DFT results

## beta-dinickel diphosphate
r2SCAN+U results
maximum local magnetic moment: 1.74 Bohr magnetons
magnetization: 0.00 T
magnetic energy difference ΔE = E$_{other}$ − E$_{FM}$ (lowest-energy other order): -4 meV per magnetic atom

## strontium iron titanium oxide (Sr$_{3}$FeTiO$_{7}$) (I4mm)
r2SCAN+U results
shear modulus G: 85 GPa
E: 214 GPa